Simulation summary

Calculations on Co7Al [Fm-3m] (+1.5% uniaxial strain along [001]) with OFR2 yield an average DOS within approximately ±0.2 eV of the Fermi level of 0.929 states/eV per atom, a spin polarization P close to the Fermi level of -57.16 %, a maximum site-projected spin moment of 1.649 Bohr magnetons, a strain energy of 0.798 meV atom⁻¹ and a uniaxial stress (tension positive) of 1.683 GPa.
Calculations on tetragonal ReFe2Ni [P4/mmm] (at 2.5 GPa) with PBEsol+SOC yield an average DOS within approximately ±0.2 eV of the Fermi level of 1.259 states/eV per atom, a maximum site-projected spin moment of 1.167 Bohr magnetons and a maximum absolute site-resolved orbital moment m_orb of 0.079 Bohr magnetons.
Calculations on tetragonal Ti2SiC [P4/mmm] (+1% uniaxial strain along [100]) with r2SCAN yield an average DOS within approximately ±0.2 eV of the Fermi level of 0.162 states/eV per atom, an average vF of 3.910 10⁵ m/s, a strain energy of 1.005 meV atom⁻¹ and a uniaxial stress (tension positive) of 2.367 GPa.
With HSE06, we obtain for NbNi4Ga [C2/m] (-2% biaxial strain in the (010) plane) (remark: doubtful: it relaxed to a cell whose proportions differ from the given one's by over 8%) an average DOS within approximately ±0.2 eV of the Fermi level of 0.478 states/eV per atom, a strain energy of 3.417 meV atom⁻¹ and a half-trace of the in-plane stress tensor (compression negative) of -1.972 GPa.
Calculations on orthorhombic HfTaW2C4 [Cmmm] with LDA yield an average DOS within approximately ±0.2 eV of the Fermi level of 0.358 states/eV per atom.
With LDA, we obtain for tetragonal MnNiCu2 [I4/mmm] an average DOS within approximately ±0.2 eV of the Fermi level of 0.489 states/eV per atom, an average vF of 4.667 10⁵ m/s, a spin polarization P close to the Fermi level of -5.59 % and a maximum site-projected spin moment of 3.287 Bohr magnetons.
With TPSS, we obtain for tetragonal ZnTaN2 [P4/mmm] an average DOS within approximately ±0.2 eV of the Fermi level of 0.202 states/eV per atom and an average vF of 8.302 10⁵ m/s.
With LDA, we obtain for tetragonal NbPt [P4/mmm] an average DOS within approximately ±0.2 eV of the Fermi level of 0.579 states/eV per atom, an average vF of 6.323 10⁵ m/s, a Hill-averaged shear modulus GH of 130.7 GPa, a Hill-averaged Young's modulus of 337.8 GPa, a stiffness matrix element C11 of 491.4 GPa and a stiffness matrix element C12 of 105.9 GPa.